According to r²SCAN+rVV10, TaWTe4 (space group C2/m) has a net magnetic moment of 0.00 μB/atom. At the r2SCAN level, Ac2PdGe (space group Fm-3m) shows a net magnetic moment of 0.00 μB/atom. At the r²SCAN+rVV10 level, HfOS (hafnium oxysulfide) (space group R-3m) shows a net magnetic moment of 0.00 μB/atom. At the r²SCAN+U level, V3As4O15 (space group Cm) shows a net magnetic moment of 0.00 μB/atom. At the r²SCAN+rVV10 level, SnTaF7 (space group P21) shows a net magnetic moment of 0.00 μB/atom. According to PBE, GdPd2Si (space group Pnma) has a net magnetic moment of 1.77 μB/atom. At the r2SCAN level, CsCuSe3 (space group P-1) shows a net magnetic moment of 0.00 μB/atom. At the r2SCAN level, BaMo3Se3 (space group P63/m) shows a net magnetic moment of 0.00 μB/atom. At the r2SCAN level, K3Ta(O2)4 (potassium tetraperoxotantalate) (space group I-42m) shows a net magnetic moment of 0.00 μB/atom. At the HSEsol level, CdAl2S4 (cadmium thioaluminate) (space group I-42m) shows a net magnetic moment of 0.00 μB/atom. According to r2SCAN, PdHfF6 (space group R-3) has a net magnetic moment of 0.00 μB/atom. According to PBE, AgAuF8 (space group P-1) has a net magnetic moment of 0.00 μB/atom. According to r2SCAN, CsCu(BF4)F2 (space group Cmcm) (remark: the magnetic order is undecided) has a net magnetic moment of 0.11 μB/atom. According to rev-vdW-DF2, Na2PdS2 (space group Cmc21) has a net magnetic moment of 0.00 μB/atom. According to r²SCAN+rVV10, Cs2Nb3Tc3Se6 (space group P-6) has a net magnetic moment of 0.00 μB/atom. According to r²SCAN+rVV10, Cd3B2O4F4 (space group C2) has a net magnetic moment of 0.00 μB/atom.